Computed values

Within scalar-relativistic r²SCAN, an isolated pair of neutral S and Hf atoms (lowest electronic state found, the interaction energy over the bare nuclei's repulsion) (remark: not checked against measurements) is found to have a φ(r = 0.6 Å) of 0.0313, a φ(r = 0.7 Å) of 0.0214 and a φ(r = 0.8 Å) of 0.0151.
Within scalar-relativistic r²SCAN, an isolated pair of neutral Fe and Hf atoms (lowest electronic state found, the interaction energy over the bare nuclei's repulsion) (remark: not checked against measurements) is found to have a φ(r = 0.3 Å) of 0.114, a φ(r = 0.35 Å) of 0.0883, a φ(r = 0.4 Å) of 0.0681, a φ(r = 0.45 Å) of 0.0531, a φ(r = 0.5 Å) of 0.0420 and a φ(r = 0.6 Å) of 0.0270.
a pair of neutral K and Ti atoms in vacuum (lowest electronic state found, the interaction energy over the bare nuclei's repulsion) was studied in scalar-relativistic r²SCAN (remark: not checked against measurements), where its φ(r = 0.5 Å) equals 0.0736, its φ(r = 0.6 Å) equals 0.0529 and its φ(r = 0.7 Å) equals 0.0377.
Within scalar-relativistic r²SCAN, a pair of neutral Re and Hg atoms in vacuum (lowest electronic state found, the interaction energy over the bare nuclei's repulsion) (remark: not checked against measurements; lacks spin-orbit coupling, which matters here) is found to have a φ(r = 1.2 Å) of 0.00188, a φ(r = 1.3 Å) of 0.00134, a φ(r = 1.4 Å) of 0.000961, a φ(r = 1.5 Å) of 0.000692, a φ(r = 1.6 Å) of 0.000497 and a φ(r = 1.8 Å) of 0.000253.